DFT results

hybrid DFT (HSE06) gives the (001) facet of Ca6Zn5Sn (#71) (7.7 Å film) a calculated band gap of 0.00 eV.
PBEsol+D3(BJ) predicts that the (110) surface of NaCdSbS3 (C2/c) (8.5 Å film) has a calculated band gap of 0.79 eV.
HSE12s gives the (10-10) facet of ScCoGe (#189) (11.0 Å film) a calculated band gap of 0.00 eV.
hybrid DFT (HSE06) predicts that Sc3IrGa5 (P-62m) has a calculated band gap of 0.00 eV.
In the lab, MoN (phase not stated) shows a band gap of 0 eV (a metal, no gap). r²SCAN+rVV10 predicts that MoN (Pm-3m) has a calculated band gap of 0.00 eV.
hybrid DFT (HSE06) predicts that a sheet of InSbGeTe4 (R3m) (1 layer) has a calculated band gap of 0.75 eV.
In experiments on bulk InP (F-43m), the band gap is 1.35 eV (300 K). evGW0@r²SCAN predicts that the (110) facet of zinc-blende InP (10.4 Å film) has a calculated band gap of 2.09 eV.
HISS gives Cu3Sn2Bi (P63/mmc) a calculated band gap of 0.00 eV.